Compound & Symmetry & System & Theory & Result \\
\hline
Zr4AuIn3 & P4/mmm & - & SevenNet-l3i5 (machine-learned potential) & incompressibility 96 GPa \\
CsZn4BiAs2 & P4/mmm & -2% uniaxial strain along [001] & PBEsol & volume per atom 24.2 Å³ per atom \\